HfCuZnSn (space group Pmmm, orthorhombic) / r²SCAN / states at the Fermi level: 0.30 per eV per atom
ScMg3Pt3 (space group Cmmm) / r²SCAN / states at the Fermi level: 0.35 per eV per atom
U2Co3BeSi4 (space group P-4m2) / r²SCAN / states at the Fermi level: 0.59 per eV per atom
Ca3La2Ir3O14 (space group C2/m) / r²SCAN / states at the Fermi level: 0.074 per eV per atom
Sc<sub>2</sub>AuAl (space group Amm2, orthorhombic) / r²SCAN / states at the Fermi level: 0.60 per eV per atom
SrAgIn<sub>5</sub> (space group P4/mmm, tetragonal) / r²SCAN / states at the Fermi level: 0.45 per eV per atom
La<sub>2</sub>Cu<sub>5</sub>Ge<sub>3</sub> (space group Ibam, orthorhombic) / r²SCAN / states at the Fermi level: 0.48 per eV per atom
In<sub>5</sub>Bi<sub>3</sub> (space group I4/mcm, tetragonal) / r²SCAN+rVV10 / states at the Fermi level: 0.49 per eV per atom
Sr<sub>5</sub>Ca<sub>4</sub> (space group I4/mmm, tetragonal) / r²SCAN / states at the Fermi level: 1.01 per eV per atom
TaVPd4 (space group Pmmm) / r²SCAN / states at the Fermi level: 0.60 per eV per atom
Y<sub>3</sub>Rh<sub>4</sub>B<sub>4</sub>C<sub>3</sub> (space group I4/mmm, tetragonal) / r²SCAN / states at the Fermi level: 0.33 per eV per atom
Sm3Cu4Ge4 (space group Immm) / r²SCAN / states at the Fermi level: 0.20 per eV per atom
LaZn<sub>3</sub>Ga<sub>2</sub> (space group C2/m, monoclinic) / r²SCAN / states at the Fermi level: 0.22 per eV per atom
MoZn<sub>3</sub> (space group Pm-3m, cubic) / r²SCAN / states at the Fermi level: 0.21 per eV per atom
BaIn3Al (space group I4mm) / r²SCAN / states at the Fermi level: 0.20 per eV per atom
Ba<sub>2</sub>ZnSbS<sub>5</sub> (space group Cmc2<sub>1</sub>, orthorhombic) / r²SCAN+rVV10 / states at the Fermi level: 0.31 per eV per atom
MoFeRhPt (space group I-4m2, tetragonal) / r²SCAN / states at the Fermi level: 0.53 per eV per atom
TiNiRhCu (space group Pmmm, orthorhombic) / r²SCAN / states at the Fermi level: 0.21 per eV per atom
Nb<sub>2</sub>CSe (space group P6<sub>3</sub>/mmc, hexagonal) / r²SCAN / states at the Fermi level: 0.44 per eV per atom
WMn<sub>2</sub>Pd<sub>9</sub> (space group P4/mmm, tetragonal) / r²SCAN / states at the Fermi level: 0.42 per eV per atom
Ba<sub>2</sub>CuSb<sub>2</sub> (space group C2/m, monoclinic) / r²SCAN+rVV10 / states at the Fermi level: 0.055 per eV per atom
La2C2Bi (space group C2/c) / r²SCAN / states at the Fermi level: 0.46 per eV per atom
Cr<sub>3</sub>GaN (space group P2<sub>1</sub>/m, monoclinic) / r²SCAN / states at the Fermi level: 0.21 per eV per atom
Ca<sub>2</sub>FeSi<sub>2</sub> (space group C2/m, monoclinic) / r²SCAN / states at the Fermi level: 0.24 per eV per atom